{"formula": "MnH2C6O4S", "sg": "C2/c", "xc": "r²SCAN+rVV10", "magnetic moment per atom [Bohr magnetons per atom]": 0.00}
{"formula": "TiTaAl6", "sg": "P4/mmm, tetragonal", "xc": "r2SCAN", "Fermi-level DOS including spin-orbit effects [per eV per atom]": 0.25, "spin-orbit-corrected cohesive energy E_coh [eV per atom]": 4.61}
{"formula": "Cs2KWF6", "sg": "R-3m, rhombohedral", "xc": "r²SCAN+U", "mean Cs Bader volume [Å3]": 37.4, "mean K Bader volume [Å3]": 17.6, "mean W Bader volume [Å3]": 13.5, "mean F Bader volume [Å3]": 16.9}
{"formula": "VCrRuGa", "sg": "F-43m", "xc": "r2SCAN", "NN Cr–Ga separation [Å]": 2.59, "NN V–Cr separation [Å]": 2.59, "NN V–Ru separation [Å]": 2.59}
{"formula": "NO3Br (bromine nitrate)", "sg": "P212121, orthorhombic", "xc": "r²SCAN+rVV10", "ΔE(VB1–VB2) [eV]": 0.10}
{"formula": "LaZnSn", "sg": "P63/mmc", "xc": "r2SCAN", "average volume per atom [Å^3/atom]": 26.4}
{"formula": "La6PtAs2Se3", "sg": "C2/m, monoclinic", "xc": "r²SCAN+rVV10", "number of electrons in occupied 4s states per As atom": 1.5, "centroid of the occupied As 4s PDOS (EF = 0) [eV]": -10.48, "number of electrons in occupied 4p states per As atom": 3.7, "centroid of the occupied As 4p PDOS (EF = 0) [eV]": -2.47, "number of electrons in occupied 4p states per Se atom": 4.5, "centroid of the occupied Se 4p PDOS (EF = 0) [eV]": -4.08}
{"formula": "MnPd4", "sg": "I4/m, tetragonal", "xc": "r2SCAN", "ρλ product along the least favorable axis [×10⁻¹⁶ Ω m²]": 16.2}
{"formula": "CsPHSe3", "sg": "C2/m, monoclinic", "xc": "r²SCAN+rVV10 shifted to the HSE06 gap", "refractive index for 589 nm light polarised at an angle of 38° to the a-axis": 2.41, "b-axis refractive index at 589 nm": 2.42, "index of refraction at 589 nm for light polarized 46° from the c-axis": 2.58}
{"formula": "TiW", "sg": "Cmmm, orthorhombic", "xc": "r2SCAN", "ωp [eV]": 5.12, "rms Fermi velocity ⟨v_F²⟩^(1/2) [×10⁵ m/s]": 3.83, "product of electrical resistivity ρ and carrier mean free path λ [×10⁻¹⁶ Ω m²]": 7.74, "ωp,min [eV]": 3.79, "largest principal plasma frequency [eV]": 5.74, "ρλ along the most favorable axis [×10⁻¹⁶ Ω m²]": 6.23}
{"formula": "Ca3Au4Ga4", "sg": "Immm, orthorhombic", "xc": "r2SCAN", "unscreened intraband plasma energy [eV]": 4.61, "minimum principal-axis bare plasma energy ħω_p,min [eV]": 4.37, "lowest volume plasmon energy Ep [eV]": 12.34, "plasmonic figure of merit −ε′/ε″ at 633 nm": 0.54, "solar energy absorption of an opaque layer [%]": 35, "luminous transmittance of a 10 nm thick film [%]": 32}
{"formula": "Rb2CeAs2O6", "sg": "P-3m1, trigonal", "xc": "r²SCAN shifted to the HSE06 gap", "refractive index at 589 nm (E ⊥ c)": 2.02, "refractive index along the c axis at 589 nm": 1.81}
{"formula": "RuRh2Pt", "sg": "I-4m2", "xc": "r2SCAN", "number of electrons in occupied 4d states per Ru atom": 7.2, "centroid of the occupied Ru 4d PDOS (EF = 0) [eV]": -2.91, "number of electrons in occupied 4d states per Rh atom": 8.2, "centroid of the occupied Rh 4d PDOS (EF = 0) [eV]": -3.09, "number of electrons in occupied 5d states per Pt atom": 8.8, "centroid of the occupied Pt 5d PDOS (EF = 0) [eV]": -4.25}
{"formula": "AgAuSe", "sg": "Cc, monoclinic", "xc": "r²SCAN+rVV10", "hole mass along the b-axis [m_e]": 0.67, "effective mass of holes at an angle of 15° to [101] [m_e]": 1.1, "valence-band hole effective mass at an angle of 21° to c [m_e]": 1.4}
{"formula": "Fr2RbScI6", "sg": "Fm-3m, cubic", "xc": "r²SCAN+rVV10", "NN Sc–I separation [Å]": 2.87, "NN Rb–I separation [Å]": 3.38, "NN Fr–I separation [Å]": 4.42}
{"formula": "VMo2Si6", "sg": "C222", "xc": "r2SCAN", "remark": "metallic, and in good metals electrons carry most of the heat", "Wiedemann–Franz electronic thermal conductivity at room temperature [W/m·K]": 20, "bulk/shear modulus ratio": 1.21, "vl [km s⁻¹]": 8.60, "speed of sound (transverse waves) [km s⁻¹]": 5.40, "average sound velocity [km s⁻¹]": 5.94, "Debye temperature [K]": 751, "κph,min [W/m·K]": 1.9}